Relaxed structures from a DFT study of interstitial O near the interface of amorphous HfO2 on amorphous In2O3

They can include metastable forms and reference structures, such as a clean host or a free molecule. Learned potentials proposed many of the starting structures, and made any amorphous part.

A periodic cell (Hf40In52O159), relaxed in r2SCAN:
251
Lattice="11 0 0 0 11 0 0 0 26.2338" pbc="T T T"
O 10.886 9.482 0.013
O 9.528 7.131 0.243
Hf 7.71 8.171 0.21
O 5.869 9.487 0.245
O 0.026 4.556 0.334
Hf 5.524 5.491 0.285
In 9.853 0.247 0.604
O 1.076 0.81 0.572
In 1.794 5.716 0.622
O 3.859 6.482 0.551
O 7.747 0.869 0.737
O 2.744 3.686 1.038
O 2.813 9.654 1.152
In 5.75 0.344 1.393
In 0.772 2.915 1.405
In 4.376 8.303 1.456
O 3.789 1.252 1.629
O 6.472 7.263 1.678
O 8.674 9.324 1.678
O 9.912 1.996 1.875
In 10.699 8.333 1.918
In 7.934 2.872 2.024
O 5.57 4.626 2.069
O 1.471 7.254 2.119
In 2.123 0.142 2.469
O 6.104 2.033 2.629
In 4.192 3.079 2.706
O 0.993 4.749 2.876
O 8.255 4.737 2.992
O 0.194 10.188 3.081
O 5.62 10.151 3.212
O 1.365 1.949 3.287
In 7.471 9.138 3.335
In 6.494 5.929 3.438
O 4.24 7.491 3.426
In 10.143 5.335 3.626
In 2.351 6.443 3.808
O 9.995 7.455 3.753
In 10.282 1.415 3.901
O 8.245 1.99 4.077
O 3.49 4.508 4.183
O 7.137 7.552 4.528
O 2.673 10.55 4.511
In 6.339 0.936 4.559
O 4.35 1.988 4.646
In 1.561 3.6 4.656
O 10.419 3.41 4.753
In 4.224 9.035 4.873
O 7.888 10.415 4.926
In 0.784 9.587 5.054
O 2.226 8.042 5.306
O 6.412 4.98 5.4
In 8.295 3.558 5.517
O 1.252 5.58 5.558
O 10.699 0.466 5.691
O 9.216 5.475 5.677
In 8.946 7.508 5.665
In 4.792 3.699 5.817
In 3.198 0.861 6.135
O 6.69 2.357 6.221
O 5.09 10.668 6.164
O 1.827 2.547 6.435
O 10.354 8.886 6.478
O 4.609 7.894 6.655
In 8.978 10.543 6.659
In 10.748 4.931 7.023
In 2.618 6.719 7.004
In 6.02 6.318 7.135
O 4.175 5.181 7.233
O 7.573 7.877 7.197
O 9.624 3.088 7.414
In 0.32 1.574 7.527
O 4.206 2.321 7.466
O 1.873 10.879 7.6
In 5.995 1.343 7.879
In 5.719 9.306 7.892
O 1.567 5.016 8.127
O 7.396 10.743 8.077
O 10.08 6.465 8.298
O 10.112 0.093 8.393
In 2.96 3.596 8.539
O 7.278 5.126 8.581
O 1.693 7.689 8.585
In 0.363 9.26 8.579
O 4.697 10.928 9.012
In 8.263 7.149 9.092
O 5.938 7.614 9.119
In 8.686 3.469 9.328
O 1.5 2.149 9.355
In 2.652 0.327 9.597
O 6.618 2.361 9.605
In 0.7 6.057 9.713
O 9.556 8.846 9.694
O 10.448 4.342 9.942
In 8.616 10.789 9.993
O 4.036 4.176 10.179
In 6.028 4.47 10.168
O 1.337 9.971 10.441
O 9.324 1.79 10.624
O 6.676 9.986 10.838
In 5.575 0.791 10.869
In 0.347 2.878 11.078
O 7.919 7.287 11.186
In 5.678 7.984 11.172
O 3.595 1.111 11.333
O 7.832 4.25 11.28
O 3.566 7.421 11.254
O 0.457 7.148 11.447
O 1.659 4.729 11.515
O 5.732 5.876 11.733
In 9.685 8.261 11.813
In 1.993 8.595 11.864
In 3.648 5.408 11.955
O 9.035 10.281 12.059
In 8.276 2.578 12.417
O 6.726 1.182 12.503
O 0.961 1.598 12.733
In 7.675 5.837 12.738
O 10.224 3.681 12.853
In 0.227 5.507 12.948
In 3.042 2.226 13.026
O 4.442 3.699 13.111
O 5.829 8.672 13.188
In 7.197 10.248 13.222
O 0.21 9.05 13.29
In 10.495 10.998 13.319
O 9.501 6.786 13.404
O 3.12 9.077 13.552
O 9.273 1.575 14.007
O 7.208 3.512 14.148
O 1.587 3.958 14.219
O 3.98 6.093 14.158
O 3.653 1.014 14.591
Hf 0.124 2.669 14.597
O 6.717 6.039 14.568
O 0.787 6.457 14.734
Hf 4.526 8.103 14.716
O 8.743 9.301 14.674
Hf 5.394 4.339 14.792
In 2.247 10.434 14.832
O 6.901 0.37 15.137
O 0.507 0.557 15.13
Hf 10.447 8.043 15.123
Hf 2.431 5.527 15.522
Hf 7.94 2.23 15.6
O 9.686 3.663 15.633
O 1.204 8.835 15.731
O 6.177 8.444 15.84
O 3.59 3.874 15.919
O 3.869 9.768 16.081
Hf 4.933 0.64 16.18
O 5.902 2.626 16.236
O 9.245 6.56 16.26
O 3.351 7.198 16.333
Hf 7.159 6.855 16.43
Hf 8.084 10.093 16.477
O 9.14 0.855 16.58
O 0.891 2.467 16.594
O 5.702 5.382 16.694
O 10.057 9.407 16.897
Hf 9.404 4.763 17.277
Hf 0.095 0.774 17.386
O 1.746 5.088 17.372
Hf 2.287 8.534 17.396
O 8.043 3.256 17.456
O 6.253 10.736 17.466
O 3.667 1.195 17.607
Hf 2.571 3.146 17.637
O 7.838 8.386 17.755
O 1.54 10.429 17.863
Hf 6.243 4.011 17.988
O 7.659 5.639 18.225
O 0.672 7.516 18.164
O 4.399 3.471 18.542
O 10.614 4.474 18.78
Hf 9.919 8.646 18.802
O 8.479 10.393 18.807
O 1.503 1.684 18.939
O 10.09 1.567 19.023
Hf 6.568 9.687 19.113
O 3.191 9.037 19.211
Hf 2.94 0.164 19.344
Hf 1.211 5.848 19.387
O 5.841 7.849 19.392
O 2.123 3.905 19.626
O 3.162 6.262 19.612
O 9.098 7.181 19.873
O 4.968 10.748 19.875
Hf 0.246 2.943 20.115
O 6.149 4.496 20.054
Hf 7.159 6.414 20.193
O 10.499 9.904 20.256
Hf 8.927 0.617 20.398
O 7.199 1.798 20.538
Hf 4.085 3.68 20.513
Hf 4.049 7.664 20.544
O 0.543 7.431 20.707
O 3.676 1.707 20.756
O 7.161 10.252 21.049
O 0.289 4.937 21.176
O 1.957 10.731 21.182
O 9.565 2.518 21.307
O 8.435 5.161 21.286
Hf 5.601 0.795 21.51
O 5.517 6.633 21.55
Hf 7.484 3.48 21.779
Hf 9.891 6.563 21.833
Hf 0.853 9.115 21.758
O 7.83 7.647 21.938
O 1.086 2.472 21.972
O 3.182 4.696 21.994
O 5.419 2.894 22.077
O 2.814 8.038 22.085
O 9.271 0.162 22.346
O 10.027 8.566 22.663
O 4.261 10.896 22.706
Hf 2.409 1 22.79
Hf 8.044 9.591 22.876
Hf 1.257 4.486 23.046
O 6.543 4.785 23.215
Hf 10.218 1.79 23.253
O 0.542 6.44 23.291
Hf 6.644 6.801 23.402
O 6.773 0.309 23.529
O 8.161 2.7 23.457
O 3.49 2.629 23.581
Hf 4.543 4.5 23.553
O 0.713 0.452 23.666
O 6.195 8.815 23.652
O 1.212 8.983 23.845
O 10.62 3.712 23.928
O 9.067 6.34 23.864
Hf 2.688 7.317 24.047
O 4.684 6.47 24.051
O 2.163 2.755 24.267
O 2.563 5.255 24.432
Hf 5.044 10.308 24.515
Hf 10.485 7.881 24.689
O 8.591 9.035 24.807
O 3.111 0.401 24.857
O 9.378 1.148 25.014
O 3.578 8.898 24.959
Hf 7.438 1.769 25.093
In 9.37 4.817 25.335
O 4.927 3.896 25.47
O 6.928 6.54 25.477
O 5.479 1.129 25.595
O 1.312 7.372 25.629
Hf 1.823 10.031 25.605
In 3.555 2.201 25.938
O 7.838 3.594 26.159

A periodic cell (Hf40In52O159), relaxed in r2SCAN:
251
Lattice="11 0 0 0 11 0 0 0 26.2338" pbc="T T T"
O 10.878 9.51 0.01
Hf 7.733 8.132 0.24
O 9.536 7.188 0.308
O 5.813 9.481 0.269
O 0.004 4.546 0.35
Hf 5.585 5.509 0.359
O 1.05 0.857 0.579
In 1.808 5.69 0.552
O 3.889 6.458 0.55
In 9.815 0.202 0.747
O 7.705 0.883 0.789
O 2.719 3.692 1.027
O 2.767 9.694 1.115
In 5.71 0.348 1.423
In 0.75 2.92 1.427
In 4.288 8.31 1.41
O 3.77 1.283 1.624
O 6.512 7.196 1.66
O 8.658 9.377 1.686
O 9.886 2.001 1.924
In 10.736 8.313 1.887
In 7.909 2.887 2.059
O 5.592 4.616 2.131
O 1.523 7.238 2.062
In 2.104 0.167 2.456
O 6.087 2.031 2.667
In 4.185 3.09 2.713
O 0.981 4.75 2.886
O 8.256 4.752 3.016
O 0.186 10.186 3.039
O 1.349 1.962 3.307
In 7.476 9.201 3.35
O 5.61 10.18 3.253
O 4.25 7.522 3.391
In 6.503 5.952 3.47
In 10.142 5.354 3.631
In 2.36 6.449 3.779
O 10.054 7.48 3.76
In 10.269 1.474 3.953
O 8.231 2.036 4.121
O 3.49 4.534 4.179
O 7.169 7.591 4.511
O 2.656 10.57 4.504
In 6.322 0.967 4.591
O 4.324 2.016 4.663
In 1.572 3.62 4.661
O 10.427 3.449 4.81
In 4.218 9.062 4.85
O 7.889 10.461 4.944
In 0.766 9.582 5.013
O 2.228 8.054 5.269
O 6.402 5.017 5.426
In 8.27 3.601 5.549
O 1.261 5.604 5.55
O 10.705 0.469 5.694
O 9.205 5.505 5.673
In 8.959 7.534 5.665
In 4.782 3.723 5.832
In 3.18 0.875 6.141
O 6.663 2.398 6.245
O 5.079 10.697 6.171
O 1.817 2.563 6.439
O 10.363 8.906 6.475
O 4.606 7.92 6.633
In 8.98 10.557 6.673
In 10.751 4.933 6.992
In 2.61 6.738 6.98
O 4.163 5.206 7.24
In 6.006 6.347 7.159
O 7.574 7.905 7.191
O 9.614 3.108 7.434
In 0.317 1.595 7.535
O 4.189 2.337 7.481
O 1.871 10.901 7.618
In 5.982 1.369 7.9
In 5.71 9.335 7.878
O 1.554 5.021 8.117
O 7.39 10.769 8.082
O 10.071 6.456 8.279
O 10.111 0.116 8.398
In 2.953 3.618 8.551
O 7.276 5.146 8.59
O 1.688 7.702 8.563
In 0.38 9.292 8.573
O 4.695 10.947 9.026
In 8.27 7.169 9.078
O 5.928 7.64 9.102
In 8.695 3.502 9.346
O 1.493 2.169 9.361
In 2.654 0.353 9.612
O 6.616 2.377 9.624
In 0.691 6.074 9.689
O 9.565 8.862 9.674
O 10.443 4.375 9.996
In 8.615 10.809 9.99
O 4.04 4.196 10.18
In 6.032 4.476 10.178
O 1.345 9.982 10.438
O 9.325 1.812 10.625
O 6.67 10.002 10.846
In 5.569 0.813 10.887
In 0.352 2.88 11.087
O 7.923 7.311 11.169
O 3.566 7.432 11.235
In 5.67 8.004 11.155
O 3.591 1.144 11.347
O 7.83 4.265 11.302
O 0.462 7.153 11.428
O 1.674 4.729 11.52
O 5.736 5.903 11.719
In 9.695 8.274 11.794
In 1.997 8.602 11.858
In 3.657 5.422 11.954
O 9.046 10.291 12.039
In 8.284 2.587 12.427
O 6.737 1.187 12.51
O 0.961 1.587 12.73
In 7.666 5.876 12.731
O 10.235 3.683 12.873
In 0.223 5.513 12.915
In 3.038 2.264 13.048
O 4.482 3.705 13.099
O 5.85 8.656 13.181
In 7.207 10.245 13.2
O 0.218 9.042 13.269
In 10.492 10.985 13.329
O 9.503 6.79 13.389
O 3.143 9.085 13.536
O 9.279 1.565 14.004
O 3.99 6.101 14.132
O 7.227 3.48 14.172
O 1.631 3.921 14.197
O 3.669 1.023 14.596
Hf 0.137 2.66 14.588
O 6.718 6.018 14.575
O 8.759 9.298 14.632
O 0.79 6.433 14.715
Hf 4.543 8.099 14.703
Hf 5.428 4.313 14.79
In 2.26 10.448 14.803
O 6.906 0.335 15.133
O 0.515 0.56 15.127
Hf 10.444 8.021 15.11
Hf 2.447 5.522 15.483
Hf 7.952 2.189 15.611
O 9.697 3.613 15.658
O 1.206 8.846 15.686
O 6.205 8.422 15.834
O 3.625 3.865 15.895
O 3.873 9.754 16.067
Hf 4.958 0.611 16.175
O 5.913 2.593 16.247
O 9.223 6.501 16.258
O 3.355 7.194 16.306
Hf 7.155 6.816 16.456
Hf 8.092 10.038 16.454
O 9.154 0.789 16.557
O 0.935 2.471 16.579
O 5.717 5.338 16.708
O 10.026 9.276 16.859
Hf 9.4 4.717 17.294
O 1.783 5.077 17.326
Hf 2.28 8.543 17.346
Hf 0.095 0.818 17.389
O 8.041 3.209 17.469
O 6.277 10.705 17.478
O 3.703 1.155 17.611
Hf 2.634 3.148 17.586
O 7.844 8.343 17.763
O 1.489 10.423 17.872
Hf 6.258 3.977 18.013
O 0.673 7.487 18.087
O 7.655 5.591 18.273
O 4.429 3.434 18.565
O 10.662 4.467 18.752
Hf 9.931 8.576 18.796
O 8.531 10.347 18.798
O 1.565 1.687 18.907
O 10.051 1.645 18.957
Hf 6.608 9.625 19.1
O 3.174 9.046 19.159
Hf 2.964 0.14 19.34
Hf 1.223 5.862 19.328
O 5.856 7.79 19.354
O 2.191 3.947 19.555
O 3.153 6.316 19.551
O 9.055 7.164 19.909
O 4.989 10.62 19.922
Hf 0.421 2.935 20.078
O 6.112 4.449 20.128
Hf 7.146 6.37 20.249
O 10.486 9.859 20.258
Hf 9.04 0.518 20.395
Hf 4.065 3.657 20.542
Hf 4.043 7.699 20.496
O 0.503 7.436 20.606
O 3.803 1.651 20.687
O 7.308 1.803 20.731
O 7.21 10.19 21.029
O 0.319 4.924 21.149
O 1.952 10.761 21.197
O 10.809 1.274 21.275
O 8.447 5.046 21.315
O 9.841 2.426 21.43
Hf 5.67 0.733 21.506
O 5.479 6.672 21.521
Hf 0.87 9.089 21.726
O 1.584 2.716 21.84
Hf 9.921 6.508 21.83
Hf 7.305 3.526 21.93
O 3.273 4.821 21.998
O 7.812 7.514 22.022
O 2.794 8.095 22.031
O 5.314 2.847 22.204
O 9.158 0.103 22.474
O 10.013 8.504 22.63
O 4.278 10.963 22.728
Hf 2.536 1.117 22.783
Hf 8.015 9.52 22.889
Hf 1.365 4.45 22.983
O 0.694 6.49 23.157
O 6.428 4.802 23.271
Hf 10.21 1.629 23.425
Hf 6.431 6.837 23.404
O 8.226 2.753 23.521
O 6.753 0.301 23.562
O 6.111 8.842 23.61
Hf 4.408 4.411 23.67
O 0.889 0.624 23.816
O 1.139 9.054 23.82
O 3.035 2.83 23.892
O 10.823 3.545 23.931
O 9.294 6.229 23.917
O 4.535 6.465 24.005
Hf 2.61 7.321 23.995
O 2.493 5.234 24.524
Hf 5.016 10.329 24.555
Hf 10.472 7.863 24.684
O 8.56 8.965 24.795
O 3.165 0.44 24.885
O 3.504 8.925 24.915
O 9.341 1.042 25.109
Hf 7.418 1.741 25.137
In 9.44 4.63 25.245
O 6.894 6.572 25.426
O 5.484 1.148 25.622
O 4.995 3.906 25.565
O 1.267 7.361 25.599
Hf 1.784 10.112 25.55
In 3.547 2.252 25.914
O 7.867 3.563 26.177

A periodic cell (Hf40In52O159), relaxed in r2SCAN:
251
Lattice="11 0 0 0 11 0 0 0 26.2338" pbc="T T T"
O 10.873 9.492 0.019
Hf 7.731 8.127 0.217
O 0.015 4.535 0.326
Hf 5.566 5.501 0.313
O 9.538 7.155 0.274
O 5.855 9.481 0.278
O 3.876 6.469 0.511
O 1.058 0.827 0.625
In 1.799 5.692 0.567
In 9.827 0.218 0.703
O 7.722 0.887 0.808
O 2.724 3.685 1.004
O 2.784 9.681 1.143
In 5.719 0.352 1.427
In 0.761 2.913 1.427
In 4.314 8.301 1.41
O 3.777 1.281 1.614
O 6.492 7.191 1.634
O 8.667 9.345 1.676
O 9.901 2.001 1.917
In 10.723 8.315 1.902
In 7.92 2.876 2.063
O 5.568 4.622 2.093
O 1.505 7.231 2.073
In 2.12 0.156 2.478
O 6.088 2.037 2.673
In 4.182 3.086 2.705
O 0.978 4.737 2.874
O 8.243 4.735 3.04
O 0.188 10.177 3.066
O 5.613 10.171 3.248
O 1.363 1.957 3.314
In 7.482 9.192 3.34
In 6.479 5.947 3.449
O 4.254 7.503 3.391
In 10.141 5.341 3.635
In 2.358 6.442 3.783
O 10.036 7.462 3.756
In 10.279 1.45 3.942
O 8.239 2.007 4.115
O 3.486 4.526 4.173
O 7.157 7.58 4.496
O 2.666 10.557 4.517
In 6.324 0.955 4.591
O 4.321 2.007 4.66
In 1.568 3.612 4.665
O 10.422 3.435 4.796
In 4.226 9.048 4.852
O 7.887 10.439 4.945
In 0.774 9.578 5.034
O 2.231 8.043 5.274
O 6.394 5.012 5.412
In 8.269 3.592 5.526
O 1.251 5.594 5.547
O 10.706 0.464 5.7
O 9.204 5.496 5.68
In 8.946 7.525 5.656
In 4.781 3.714 5.826
In 3.185 0.869 6.146
O 6.667 2.392 6.237
O 5.085 10.69 6.171
O 1.819 2.559 6.447
O 10.357 8.892 6.477
O 4.606 7.913 6.637
In 8.981 10.549 6.672
In 10.743 4.928 7.004
In 2.607 6.73 6.985
O 4.16 5.197 7.233
In 6.005 6.336 7.151
O 7.569 7.892 7.188
O 9.614 3.097 7.428
In 0.314 1.587 7.538
O 4.195 2.331 7.478
O 1.871 10.891 7.617
In 5.986 1.361 7.896
In 5.712 9.326 7.882
O 1.554 5.019 8.117
O 7.391 10.761 8.08
O 10.071 6.455 8.29
O 10.11 0.104 8.401
In 2.949 3.608 8.544
O 7.272 5.136 8.584
O 1.687 7.696 8.569
In 0.372 9.28 8.579
O 4.693 10.941 9.023
In 8.264 7.159 9.079
O 5.929 7.631 9.105
In 8.69 3.486 9.34
O 1.494 2.159 9.363
In 2.652 0.342 9.613
O 6.615 2.368 9.622
In 0.691 6.063 9.697
O 9.558 8.854 9.683
O 10.445 4.356 9.975
In 8.61 10.797 9.997
O 4.035 4.191 10.174
In 6.028 4.471 10.173
O 1.338 9.976 10.443
O 9.322 1.797 10.628
O 6.67 9.996 10.84
In 5.568 0.802 10.887
In 0.35 2.874 11.086
O 7.918 7.297 11.172
O 3.567 7.428 11.243
In 5.675 7.996 11.159
O 3.59 1.13 11.349
O 7.831 4.256 11.291
O 0.458 7.146 11.433
O 1.666 4.724 11.521
O 5.732 5.89 11.722
In 9.688 8.263 11.798
In 1.993 8.595 11.861
In 3.651 5.414 11.951
O 9.033 10.279 12.058
In 8.28 2.581 12.423
O 6.732 1.182 12.514
O 0.959 1.582 12.734
In 7.666 5.856 12.733
O 10.231 3.672 12.862
In 0.218 5.503 12.926
In 3.036 2.25 13.049
O 4.468 3.699 13.1
O 5.844 8.663 13.182
In 7.202 10.248 13.225
O 0.208 9.038 13.272
In 10.498 10.987 13.318
O 9.5 6.788 13.392
O 3.133 9.083 13.539
O 9.274 1.563 14.008
O 3.979 6.086 14.136
O 7.217 3.507 14.157
O 1.614 3.916 14.206
O 3.667 1.022 14.603
Hf 0.127 2.651 14.598
O 6.71 6.042 14.567
O 0.784 6.431 14.719
Hf 4.533 8.092 14.699
O 8.76 9.298 14.68
Hf 5.405 4.33 14.789
In 2.259 10.445 14.815
O 6.909 0.355 15.145
O 0.509 0.547 15.131
Hf 10.451 8.03 15.113
Hf 2.436 5.505 15.499
Hf 7.943 2.217 15.6
O 9.693 3.654 15.626
O 1.206 8.835 15.688
O 6.171 8.44 15.838
O 3.604 3.862 15.909
O 3.87 9.757 16.071
Hf 4.945 0.621 16.192
O 5.91 2.612 16.242
O 9.236 6.555 16.243
O 3.356 7.179 16.306
Hf 7.154 6.858 16.435
Hf 8.108 10.087 16.483
O 9.148 0.852 16.586
O 0.895 2.45 16.596
O 5.71 5.373 16.694
O 10.079 9.411 16.915
Hf 9.401 4.76 17.256
O 1.745 5.068 17.343
Hf 2.293 8.528 17.347
Hf 0.099 0.759 17.396
O 8.049 3.251 17.447
O 6.28 10.733 17.49
O 3.688 1.18 17.621
Hf 2.581 3.118 17.629
O 7.857 8.39 17.742
O 1.552 10.418 17.846
Hf 6.251 4 17.984
O 0.682 7.491 18.103
O 7.663 5.632 18.232
O 4.403 3.481 18.531
O 10.607 4.466 18.758
Hf 9.975 8.643 18.825
O 8.524 10.38 18.846
O 1.499 1.659 18.945
O 10.063 1.589 19.017
Hf 6.611 9.66 19.118
O 3.192 9.001 19.152
Hf 1.23 5.83 19.335
Hf 2.944 0.12 19.358
O 5.858 7.825 19.358
O 2.124 3.9 19.583
O 3.171 6.243 19.602
O 9.059 7.225 19.897
O 4.974 10.642 19.912
Hf 0.216 2.948 20.088
O 6.16 4.451 20.069
Hf 7.153 6.392 20.197
O 10.591 9.926 20.246
Hf 8.954 0.63 20.425
Hf 4.105 3.662 20.503
Hf 4.051 7.672 20.501
O 7.202 1.779 20.572
O 0.517 7.423 20.614
O 3.769 1.677 20.682
O 7.197 10.239 21.064
O 0.287 4.938 21.164
O 2.152 10.582 21.23
O 9.493 2.601 21.338
O 8.428 5.16 21.297
Hf 5.615 0.768 21.491
O 5.499 6.627 21.503
O 0.62 1.484 21.691
Hf 0.909 9.06 21.722
O 1.505 2.66 21.84
Hf 7.499 3.472 21.818
Hf 9.894 6.56 21.811
O 3.187 4.667 21.998
O 7.815 7.597 21.996
O 5.39 2.853 22.129
O 2.827 7.987 22.068
O 9.326 0.12 22.366
O 10.034 8.536 22.637
O 4.302 10.954 22.769
Hf 2.49 0.989 22.891
Hf 8.04 9.55 22.888
Hf 1.317 4.577 23.031
O 6.5 4.755 23.213
O 0.665 6.516 23.198
Hf 10.157 1.72 23.358
Hf 6.512 6.774 23.372
O 6.825 0.286 23.578
O 8.211 2.748 23.555
Hf 4.481 4.344 23.604
O 6.163 8.806 23.64
O 3.099 2.744 23.848
O 1.202 9.073 23.819
O 10.805 3.608 23.898
O 9.243 6.266 23.889
O 0.853 0.66 24.016
O 4.596 6.395 23.984
Hf 2.69 7.329 24.048
O 2.509 5.229 24.523
Hf 5.072 10.296 24.566
Hf 10.489 7.882 24.682
O 8.591 8.989 24.798
O 3.186 0.387 24.904
O 3.566 8.898 24.961
O 9.334 1.043 25.072
Hf 7.425 1.749 25.149
In 9.406 4.708 25.28
O 6.918 6.544 25.418
O 5.008 3.878 25.517
O 5.497 1.127 25.621
O 1.286 7.372 25.601
Hf 1.775 10.108 25.586
In 3.562 2.237 25.895
O 7.873 3.579 26.197

A periodic cell (Hf40In52O159), relaxed in r2SCAN:
251
Lattice="11 0 0 0 11 0 0 0 26.2338" pbc="T T T"
O 10.888 9.482 0.033
O 9.522 7.13 0.241
Hf 7.711 8.155 0.194
O 5.869 9.469 0.246
Hf 5.599 5.437 0.313
O 0.008 4.567 0.398
In 9.83 0.241 0.581
O 1.103 0.802 0.581
In 1.821 5.695 0.568
O 3.915 6.414 0.551
O 7.713 0.896 0.728
O 2.724 3.657 0.982
O 2.858 9.624 1.193
In 5.726 0.328 1.393
In 0.769 2.911 1.435
In 4.406 8.247 1.444
O 3.777 1.251 1.596
O 6.508 7.199 1.653
O 8.673 9.336 1.656
O 9.911 1.967 1.866
In 10.712 8.318 1.918
In 7.926 2.856 2.041
O 5.597 4.587 2.101
O 1.486 7.217 2.093
In 2.139 0.134 2.481
O 6.096 2.001 2.64
In 4.188 3.054 2.688
O 1.014 4.723 2.896
O 8.255 4.71 3.032
O 0.216 10.162 3.092
O 5.635 10.122 3.209
O 1.371 1.931 3.298
In 7.507 9.143 3.332
O 4.28 7.443 3.419
In 6.488 5.925 3.458
In 10.157 5.317 3.619
O 9.987 7.434 3.73
In 2.366 6.413 3.789
In 10.286 1.385 3.898
O 8.253 1.963 4.067
O 3.498 4.486 4.17
O 7.147 7.558 4.52
O 2.703 10.53 4.507
In 6.346 0.917 4.558
O 4.349 1.975 4.641
O 10.421 3.386 4.739
In 1.567 3.583 4.672
In 4.254 9.01 4.854
O 7.915 10.405 4.928
In 0.819 9.578 5.068
O 2.252 8.017 5.282
O 6.422 4.981 5.41
In 8.312 3.552 5.496
O 1.261 5.566 5.561
O 10.717 0.449 5.691
O 9.241 5.467 5.679
In 8.956 7.496 5.654
In 4.803 3.689 5.807
In 3.219 0.846 6.13
O 5.123 10.659 6.144
O 6.701 2.358 6.199
O 1.843 2.531 6.443
O 10.375 8.861 6.472
O 4.63 7.885 6.644
In 9.002 10.523 6.661
In 10.759 4.924 7.038
In 2.631 6.699 6.993
In 6.031 6.306 7.143
O 4.187 5.167 7.231
O 7.593 7.869 7.196
O 9.636 3.077 7.407
In 0.334 1.561 7.528
O 4.226 2.309 7.459
O 1.891 10.853 7.568
In 6.021 1.334 7.854
In 5.749 9.294 7.872
O 1.585 4.995 8.129
O 7.421 10.738 8.075
O 10.097 6.45 8.324
O 10.139 0.072 8.393
In 2.974 3.572 8.54
O 7.292 5.122 8.582
O 1.708 7.661 8.575
In 0.37 9.223 8.576
O 4.72 10.912 8.975
In 8.276 7.14 9.097
O 5.952 7.605 9.111
In 8.703 3.465 9.322
O 1.518 2.119 9.353
In 2.672 0.292 9.561
O 6.633 2.362 9.579
In 0.729 6.025 9.728
O 9.563 8.838 9.698
O 10.482 4.303 9.933
In 8.646 10.787 9.997
O 4.049 4.15 10.187
In 6.039 4.464 10.166
O 1.363 9.94 10.405
O 9.326 1.787 10.616
In 5.599 0.794 10.82
O 6.681 9.983 10.834
In 0.36 2.841 11.092
O 7.925 7.281 11.192
O 3.57 7.413 11.243
In 5.681 7.973 11.159
O 3.621 1.072 11.289
O 7.845 4.254 11.274
O 0.457 7.137 11.449
O 1.669 4.729 11.519
O 5.738 5.868 11.734
In 9.691 8.259 11.817
In 1.993 8.59 11.855
In 3.653 5.405 11.954
O 9.024 10.279 12.066
In 8.288 2.581 12.408
O 6.713 1.209 12.477
O 1.013 1.637 12.773
O 10.225 3.685 12.849
In 7.678 5.835 12.75
In 3.079 2.197 12.959
In 0.234 5.509 12.961
O 4.435 3.699 13.12
O 5.841 8.662 13.171
In 7.155 10.27 13.18
O 0.224 9.028 13.29
O 9.5 6.79 13.422
O 3.137 9.071 13.532
In 10.319 10.871 13.563
O 9.271 1.604 14.017
O 7.212 3.521 14.144
O 1.55 4.037 14.249
O 3.988 6.099 14.154
O 3.688 1.009 14.544
Hf 0.148 2.677 14.575
O 6.709 6.046 14.583
O 0.796 6.49 14.75
Hf 4.542 8.111 14.706
O 8.831 9.4 14.654
Hf 5.396 4.346 14.795
In 2.259 10.456 14.773
O 6.916 0.377 15.116
O 0.525 0.573 15.16
Hf 10.47 8.024 15.153
Hf 2.439 5.541 15.52
Hf 7.948 2.246 15.602
O 9.686 3.661 15.637
O 1.208 8.885 15.712
O 6.22 8.469 15.802
O 3.594 3.887 15.923
Hf 4.942 0.651 16.149
O 3.874 9.782 16.051
O 5.908 2.639 16.232
O 9.226 6.558 16.262
O 3.37 7.218 16.32
Hf 7.15 6.863 16.454
Hf 8.089 10.099 16.488
O 9.152 0.858 16.581
O 0.9 2.494 16.593
O 5.698 5.382 16.713
O 10.05 9.383 16.924
Hf 9.402 4.762 17.276
Hf 0.11 0.809 17.4
O 1.756 5.111 17.375
Hf 2.303 8.56 17.361
O 6.26 10.759 17.45
O 3.652 1.225 17.541
O 8.041 3.258 17.468
Hf 2.578 3.167 17.633
O 7.824 8.401 17.752
O 1.518 10.434 17.892
Hf 6.242 4.009 18.002
O 0.688 7.532 18.127
O 7.657 5.638 18.246
O 4.408 3.439 18.57
O 10.618 4.495 18.78
O 8.478 10.406 18.815
O 1.517 1.713 18.94
Hf 9.966 8.676 18.856
O 10.094 1.598 19.033
O 3.292 9.062 19.11
Hf 6.562 9.706 19.102
Hf 2.967 0.179 19.302
Hf 1.208 5.881 19.369
O 5.846 7.866 19.373
O 2.13 3.937 19.631
O 3.153 6.293 19.6
O 9.063 7.238 19.892
O 4.989 10.836 19.852
Hf 0.253 2.972 20.119
O 6.135 4.5 20.083
Hf 7.153 6.438 20.201
O 10.487 9.984 20.305
Hf 8.925 0.631 20.409
Hf 4.076 3.706 20.531
Hf 4.035 7.709 20.509
O 7.191 1.83 20.563
O 0.492 7.504 20.639
O 3.619 1.74 20.841
O 7.133 10.237 21.045
O 2.093 10.658 21.062
O 0.287 4.976 21.176
O 9.575 2.54 21.315
O 8.432 5.175 21.291
Hf 5.631 0.796 21.531
O 5.487 6.678 21.506
Hf 7.437 3.525 21.791
Hf 9.899 6.593 21.834
Hf 0.885 9.167 21.776
O 1.115 2.56 21.992
O 3.188 4.739 22.002
O 7.81 7.618 21.984
O 5.371 2.873 22.133
O 2.802 8.07 22.06
O 9.104 0.224 22.381
Hf 2.489 1.059 22.71
O 10.019 8.585 22.668
O 4.252 10.915 22.697
O 0.566 0.232 22.778
Hf 8.017 9.579 22.885
Hf 1.291 4.473 23.017
O 6.461 4.778 23.198
O 0.644 6.5 23.225
Hf 10.121 1.854 23.258
Hf 6.503 6.793 23.37
O 6.723 0.327 23.532
O 8.164 2.763 23.479
Hf 4.438 4.374 23.621
O 6.16 8.819 23.643
O 3.017 2.77 23.811
O 9.196 6.325 23.885
O 1.214 9.054 23.865
O 10.69 3.707 23.978
O 4.577 6.408 23.98
Hf 2.652 7.298 24.012
O 0.757 0.726 24.159
O 2.487 5.214 24.517
Hf 5.022 10.3 24.524
Hf 10.486 7.898 24.682
O 3.116 0.343 24.832
O 8.592 9.05 24.812
O 9.297 1.148 25.005
O 3.581 8.85 24.963
Hf 7.38 1.806 25.107
In 9.394 4.83 25.368
O 6.899 6.552 25.422
O 4.99 3.841 25.505
O 5.449 1.113 25.595
O 1.313 7.401 25.629
Hf 1.854 9.979 25.666
In 3.5 2.183 25.862
O 7.818 3.639 26.183
